## tetragonal CrNi14Cu (space group P4/mmm, No. 123), neutral interstitial N atom, 32-atom cell
r²SCAN results
largest atomic shift in the host crystal: 0.143 Å

## rhombohedral Y4Zn3In (space group R-3m, No. 166), neutral interstitial He atom, 32-atom cell
r²SCAN results
largest atomic shift in the host crystal: 0.217 Å

## orthorhombic Sr6IrRh (space group Amm2, No. 38), neutral interstitial C atom, 24-atom cell
r²SCAN results
largest atomic shift in the host crystal: 0.706 Å

## cubic Y2ZnIn (space group Fm-3m, No. 225), neutral interstitial H atom, 32-atom cell
r²SCAN results
largest atomic shift in the host crystal: 0.275 Å

## monoclinic Hg2Zn3Se2Te3 (space group Cm, No. 8), neutral native Te interstitial, 30-atom cell
r²SCAN results
largest atomic shift in the host crystal: 2.589 Å

## monoclinic Sr3Au4Al2 (space group C2/m, No. 12), neutral native Au interstitial, 27-atom cell
r²SCAN results
largest atomic shift in the host crystal: 0.710 Å

## monoclinic BeP2 (space group P21/c, No. 14), neutral interstitial H atom, 24-atom cell
r²SCAN results
largest atomic shift in the host crystal: 0.488 Å

## Ag3In (space group C2/m), neutral N interstitial, 32-atom cell
r²SCAN results
largest atomic shift in the host crystal: 0.199 Å